With r2SCAN+rVV10, we obtain for S substituting for Cu at the coincidence interface of Al-terminated θ-CuAl2(001) with two sheets of graphene (solute coverage of one atom per 1.08 nm², surface unit cells matched 3:20, relative rotation 15°, 3.5% and -0.4% strain on graphene) (remark: not checked against measurements; an idealized interface, with no sites tried inside the graphene; the solute relaxes over 1 Å off that site) a segregation energy from its most stable form, off the lattice sites beside an empty Cu site, in bulk CuAl2 (negative if bound) (most stable site) of -1.82 eV. Calculations on Cl substituting for Cu at the metastable form of the coincidence interface of Al-terminated θ-CuAl2(001) with N-terminated WC-type TaN(0001) (substituting for Cu 2.5 Å from the interface plane, one solute atom per 1.08 nm², matched at 3:15 surface cells, rotated by 15°, TaN strained by 0.1% and -3.7%) with r²SCAN (remark: not checked against measurements; an idealized interface, with no sites tried inside the TaN; the clean interface may be only metastable; a lower structure may exist) yield a segregation energy from its most stable form, off the lattice sites beside an empty Cu site, in bulk CuAl2 (negative if bound) of -1.47 eV.